| Crystal | System | Theory | Remark | Result |
|---|---|---|---|---|
| bare Cu(100) slab | N atom (in N2; bonded to N) of reacted N2O (split into N2 (on Cu) and O (on Cu)), adsorbed at an areal density of 0.99/nm² | r2SCAN on r2SCAN+rVV10 geometries | other products may be lower | Bader charge on N in the ground state 0.23 e; atoms-in-molecules (AIM) charge on N with the core vacancy present and its charge counted -0.63 e; ΔN_Bader of the adsorbate (core-hole state minus ground state, overestimates charge transfer) 1.06 |
| CH₃-terminated Si(111) (one CH₃ per surface Si atom) | N atom (in N2O; bonded to N and O) of reacted N2O (turned into CH3N2O (with CH3 from the slab, on Si)), adsorbed at an areal density of 0.87/nm² | r2SCAN on r2SCAN+rVV10 geometries | other products may be lower | Bader charge on N in the ground state 0.09 e |
| TiN(111), with a full layer of NH in the places of the next N | surface N atom (bonded to 3 Ti, and to Zr of the adsorbate; level with the adsorbate-free surface's top heavy atom) beside the adsorbed product of the step N-H* + Zr(NMe2)4 → N-Zr(NMe2)3* + HNMe2, coverage 1.08 per nm² | r2SCAN on r2SCAN+rVV10 geometries | an idealized termination; the product may have lower forms | Bader charge on N in the ground state -1.56 e; atoms-in-molecules (AIM) charge on N with the core vacancy present and its charge counted -1.36 e |
| bare hexagonal La2O3(0001) | N atom (bonded to 2 C and Si, and to La of the surface) of intact adsorbed SiMe3(NMe2), coverage 0.83 per nm² | r2SCAN on r2SCAN+rVV10 geometries | a little less sure, as it converged slowly | atoms-in-molecules (AIM) charge on N with the core vacancy present and its charge counted -1.30 e; ΔN_Bader of the adsorbate (core-hole state minus ground state, overestimates charge transfer) 0.11 |
| pristine β-Si₃N₄(0001) | surface N atom (bonded to 2 Si, and to As of the adsorbate; 0.3 Å below the adsorbate-free surface's top heavy atom) beside reacted AsH3 (split into AsH (on N and Si), H (on Si) and H (on N)), adsorbed at an areal density of 0.67/nm² | r2SCAN on r2SCAN+rVV10 geometries | the surface is metastable, as it has a lower form; other products may be lower | Bader charge on N in the ground state -2.01 e; atoms-in-molecules (AIM) charge on N with the core vacancy present and its charge counted -1.57 e |